We ran r²SCAN molecular dynamics on the recoil ejection of HfF3 from the surface of rearranged form of fluorinated monoclinic HfO2(-111), with F, then modified (O replaced by 2 F: 0.8 per nm²) (whole HfF3 group kicked along the outward surface normal, 3 Hf–F bonds to the surface, group's Hf atom 1.07 Å below the topmost atom, 1.31 nm² cell, 0 K) (remark: not checked against measurements) and found that its outward kinetic energy left to the HfF3 once it has escaped (estimated after a recoil of 13.1 eV) is 3.75 eV.